cubic diamond (C), point defect Ce_C by r2SCAN with HSE06 band edges (remark: not converged with the cell's size; less sure for a partly filled d or f shell; an unsure finite-size correction; the host's gap may be too narrow; not checked against measurements) -> transition level above valence band (+2/+1) 0.79 eV, transition level below conduction band (+2/+1) 4.51 eV
amorphous Al2O3 with 7.2 OH/nm², reaction Mo(MeCp)(CO)2(NO) → Mo(MeCp)(CO)(NO)* + CO (Mo(MeCp)(CO)2(NO) = dicarbonyl(methylcyclopentadienyl)(nitrosyl)molybdenum) at a full inhibitor layer of acetylacetone (enol) (bound by Hacac + OH* → C5H7O2* + H2O; 3.6 per nm²), less one molecule per cell,, cell footprint 1.11 nm², gas pressure set to 10 Pa by transition-state theory on ωB97M-V//r2SCAN+rVV10 (remark: not checked against measurements; one patch of a glass that a learned potential made; the slab has a lower form; with estimated vibrations) -> log10 of the net rate per site in s⁻¹, ignoring competing reactions (150 °C) -16.2, log10 of the net rate per site in s⁻¹, ignoring competing reactions (250 °C) -13.6, log10 of the net rate per site in s⁻¹, ignoring competing reactions (350 °C) -11.9
reaction Ru(C6H6)(chd)* → Ru(chd)* + C6H6* on Ru(0001) precovered with 7.5 NH per nm², 1.59 nm² cell, chd: 1,3-cyclohexadiene by harmonic transition-state theory on rev-vdW-DF2 (remark: this method missed its lab check on clean surfaces' barriers; the path may rise further; only an estimate, as no saddle converged; may be too fast, as any rise to the separated fragments isn't counted) -> log10 of the forward rate constant in s⁻¹ (200 °C) -3.1, log10 of the forward rate constant in s⁻¹ (300 °C) -0.4, log10 of the forward rate constant in s⁻¹ (400 °C) 1.5, log10 of the reaction probability per collision from the gas (300 °C, if the layer doesn't block it) -11.1
c-Si, nearest-neighbor V_Si–F_i pair, charge 0, spin 1/2, about Cs symmetry, nucleus: Si with 3 Si at 2.32 to 2.33 Å, with the most spin by DD-PBE0 on HSE06 geometries (remark: the isotropic part lacks core polarization) -> isotropic ²⁹Si hyperfine coupling a -241 MHz, axial ²⁹Si hyperfine coupling b (A∥ = a + 2b) -57.4 MHz
Cl at the Σ7 (321)[-111] symmetric tilt grain boundary in bcc Mo, one solute atom per 0.93 nm² by RPBE (remark: only its sign in r2SCAN was checked against measurements) -> Rice-Wang change in the work of separation per solute atom (negative if embrittling) (solute left where the cleavage finds it) -3.93 eV
gas-phase dissociative electron attachment e⁻ + Si(OMe)3(OiPr) → Si(OMe)2(OiPr) + OCH3⁻ by PBE0-D3(BJ)//ωB97X-D3(BJ) (remark: not checked against measurements) -> thermochemical threshold energy at 0 K 3.65 eV
a-InGaZnO4 (cooling rate 270 K/ps), O atom (neighbours Zn at 1.92 Å (which has 4 O), Ga at 1.99 Å (5 O), In at 2.05 Å (4 O), Zn at 2.14 Å (5 O); 1.76 Å from the defect) at an O vacancy (charge +2; the missing O was bonded to 2 In and 2 Zn; nearest metals Zn at 1.6 Å, Zn at 1.9 Å, In at 2.5 Å, In at 2.6 Å and Ga at 3.0 Å) by HSE06 on r2SCAN geometries (remark: such values missed their lab check; a learned potential made the glass; includes a lasting rearrangement of the glass) -> quadrupole coupling C_Q of ¹⁷O -2.60 MHz, field-gradient asymmetry η 0.38
hydroxylated m-ZrO2(-111) with 4.5 × 10¹⁴ bridging OH/cm², reaction O-H* + Hf(NMe2)4 → O-Hf(NMe2)3* + HNMe2 (Hf(NMe2)4 = tetrakis(dimethylamido)hafnium) at a full inhibitor layer of acetylacetone (enol) (bound by Hacac + OH* → C5H7O2* + H2O; 3.0 per nm²), in-plane cell area 1.33 nm² by rev-vdW-DF2//r2SCAN+rVV10 (remark: not checked against measurements) -> reaction energy (from the separated reactants to the adsorbed products) 2.39 eV
gas-phase ion-pair formation e⁻ + TeH(vinyl) → Te(vinyl)⁺ + H⁻ + e⁻ by B2GP-PLYP-D3(BJ)//ωB97X-D3(BJ) (remark: not checked against measurements) -> thermochemical threshold energy at 0 K 10.27 eV
Al (Fm-3m, cubic), free-standing (111) nanofilm (thickness 0.69 nm), 3 layers of atoms, upper face decorated with ordered chlorine adatoms at an areal density of 7.3 nm⁻² by r2SCAN (remark: not checked against measurements; partly reconstructed from the ideal cut; the adsorbed atoms are so close that they probably repel and overlap) -> adsorption energy per Cl atom (against ½ Cl2, negative if bound, without zero-point energy) -1.61 eV
the gas-phase dissociative ionization e⁻ + SeBr4 → SeBr3⁺ + Br + 2 e⁻ by ωB97M-V//ωB97X-D3(BJ) (remark: not checked against measurements) -> thermochemical threshold energy at 0 K 8.93 eV
Al/Ta co-substituted rutile TiO2 (1 Al and 1 Ta per 8 f.u., each replacing one Ti), (101) film strained to lattice-match MoO2, minimum-energy configuration among those sampled, P1 space group, ideal rutile coordinate system by r2SCAN+rVV10 (remark: not checked against measurements; for one orientation of the dopants) -> lattice constant a 4.624 Å, lattice constant b 4.848 Å, lattice constant c 2.928 Å, volume per formula unit 32.78 Å³, largest deviation of a cell angle from 90° 2.7 degrees
fluorinated m-HfO2(-111) at a coverage of 18.3 F atoms nm⁻², surface Hf atom (bonded to 4 F and 4 O; 2.2 Å below the adsorbate-free surface's top heavy atom; one of 2 alike) beside reacted HfI4 (split into HfI3 (on F) and I (on Hf)), adsorbed at an areal density of 0.76/nm² by r2SCAN ΔSCF on r2SCAN+rVV10 geometries (remark: its lab check passed, but had no case like this; the surface is metastable, as it has a lower form; its calibration, in a metal, may not carry over; other products may be lower; less sure, as electrons probably drifted into a level that the hole pulls down; less sure for a transition metal in a compound) -> core-level Hf 4f7/2 binding energy (from the vacuum level of the adsorbate-free surface, calibrated to one measured line) 24.60 eV
perovskite modification of SrTiO3, (110) film clamped to the lattice of SrRuO3, space group Cc, pseudocubic axes a ≤ b by r2SCAN+rVV10 (remark: not checked against measurements; functionals disagree on how polar it is; the cell is polar, so this may be a frozen ferroelectric's response; its symmetry isn't settled; omits the quantum motion that keeps real SrTiO3 non-polar) -> ionic polarization from formal charges 11.0 μC/cm²
interstitial O2 molecule in 5:1:3 amorphous In-Ga-Zn oxide (ratio In:Ga:Zn), at a site beside a void where it rests at charge 0 as a triplet O2 molecule, with O bonded to Zn at 2.47 Å, In at 2.64 Å, and O bonded to Zn at 2.40 Å by r2SCAN (remark: a learned potential made the glass; not checked against measurements, and a related check on crystals missed; one site in one model; includes a lasting rearrangement of the glass; in a larger cell the conduction band may take its electrons) -> transition level below conduction band (-1/-2) 0.14 eV
Rh (Fm-3m), free-standing 0.98 nm diameter [100] nanowire, 21 atoms per repeat by r2SCAN (remark: this method missed its lab check on elements' work functions; magnetic here, unlike the bulk, perhaps spuriously) -> work function 4.58 eV